Calculated properties

Formula	Symmetry	Case	Theory	Result
α-LiAlH4	P21/c	(11-2) surface	r2SCAN	γ_surf 0.20 J/m2
MnCrO3	No. 2	-	r2SCAN+U	V/N 10.0 Å³ per atom
IrPtSnSiSb	No. 4	-	r2SCAN+rVV10	density ρ 11.30 g/cm³; energy above the convex hull of competing phases 42 meV/atom; atomization energy per atom 5.50 eV atom⁻¹; total DOS at the Fermi energy 0.30 per eV per atom
Y3Rh2Sb3	Cmcm	-	r2SCAN	magnetic moment 0.00 μB per atom
Cu3GaO6	No. 12	-	r2SCAN+rVV10	E_f -0.96 eV atom⁻¹
W6B	No. 63	-	r2SCAN	E_f -0.10 eV atom⁻¹
Rh2ZrS5	No. 167	-	r2SCAN+rVV10	E_f -0.96 eV atom⁻¹
V6SiC3	No. 11	-	r2SCAN+DMFT at 600 K with a fixed double counting, paramagnetic	DMFT-calculated electronic gap of the paramagnet 0.0 eV; effective mass enhancement from dynamical mean-field theory 1.20; DMFT local moment μ_loc (instantaneous) 1.78 Bohr magnetons; local magnetic moment at long times in dynamical mean-field theory 0.12 Bohr magnetons
molybdenum pentoxide	No. 85	-	r2SCAN+U	V/N 13.7 Å³ per atom
BaCu2S2	No. 62	-	AMSET (on r2SCAN's bands)	electron mobility μn in the solar cell 19.7 cm²/Vs; μp in the cell 21.8 cm²/Vs
SnGeS3(100) surface	No. 14	-	r2SCAN+rVV10	γ_surf 0.17 J/m2
Ir3Pt2P2	No. 63	-	r2SCAN+rVV10	V/N 14.7 Å³ per atom